Computed values

r2SCAN+U run on CrKO4Sr [No. 62] finished: average K Bader charge = 0.85 e, average Sr Bader charge = 1.66 e, average Cr Bader charge = 2.05 e, average O Bader charge = -1.14 e
r2SCAN+rVV10 run on C4H22Cl3O10Pr [No. 2] finished: average Pr Bader charge = 2.37 e, average H Bader charge = 0.47 e, average C Bader charge = 0.48 e, average O Bader charge = -1.24 e, average Cl Bader charge = -0.74 e